r²SCAN predicts that the (101) facet of tetragonal CaNi₄Sn₂ intermetallic (I4/mcm, no. 140) (10.9 Å thick film) has a surface energy σ of 1.36 J m-2.
GGA-PBEsol predicts that monoclinic Fe₂Zr₂CSi₂(100) (C2/m, no. 12) (4.0 Å thick film) has a surface energy σ of 3.09 J m-2.
GGA-PBEsol predicts that the (11-20) surface of TiBiSe2 (P-6m2) (5.2 Å film) has a surface energy σ of 0.62 J m-2.
SevenNet-l3i5 (machine-learned potential) predicts that monoclinic Tl₂CO₃(001) (C2/m, no. 12) (12.8 Å thick film) has a surface energy σ of 0.07 J m-2.
HSE gives monoclinic ordered Cd₀.₅Hg₀.₅Se(010) (Cm, no. 8) (10.8 Å thick film) a surface energy σ of 0.24 J m-2.
GGA-PBEsol predicts that the (001) surface of AgAuTe (C2/m) (16.7 Å film) has a surface energy σ of 0.38 J m-2.
HSE12 predicts that the (0001) surface of VRh3 (P63/mmc) (8.5 Å film) (remark: doubtful: it includes the strain energy of another functional's geometry) has a surface energy σ of 2.64 J m-2.
HSE predicts that the (101) facet of tetragonal CrCuAl intermetallic (P4/nmm, no. 129) (8.3 Å thick film) (remark: doubtful: it includes the strain energy of another functional's geometry) has a surface energy σ of 2.33 J m-2.
HSE predicts that the (11-20) surface of Co2Sb3 (R-3c) (9.6 Å film) (remark: doubtful: it includes the strain energy of another functional's geometry) has a surface energy σ of 1.16 J m-2.
LDA gives the (101̄0) facet of trigonal Zn₂Al₇ intermetallic (P3̄1m, no. 162) (16.9 Å thick film) (remark: doubtful: it includes the strain energy of another functional's geometry) a surface energy σ of 1.04 J m-2.
HSE predicts that the (100) facet of tetragonal SrPtZn intermetallic (P4/nmm, no. 129) (4.3 Å thick film) (remark: doubtful: it includes the strain energy of another functional's geometry) has a surface energy σ of 0.74 J m-2.
GGA-PBEsol gives the (10-10) surface of W6Ag (R-3) (3.4 Å film) a surface energy σ of 2.80 J m-2.
LDA predicts that monoclinic sodium lithium iridium oxide Na₂Li₂IrO₄(001) (C2/m, no. 12) (6.0 Å thick film) (remark: doubtful: it includes the strain energy of another functional's geometry) has a surface energy σ of 0.58 J m-2.
r²SCAN gives the (001) surface of WPt2 (Cmcm) (4.5 Å film) a surface energy σ of 2.06 J m-2.
HSE predicts that rhombohedral potassium gadolinium telluride KGdTe₂(112̄0) (R3̄m, no. 166) (8.9 Å thick film) (remark: doubtful: it includes the strain energy of another functional's geometry) has a surface energy σ of 0.46 J m-2.
GGA-PBEsol gives rhombohedral Cd₃Hg₂STe₄(112̄0) (R3m, no. 160) (4.5 Å thick film) a surface energy σ of 0.18 J m-2.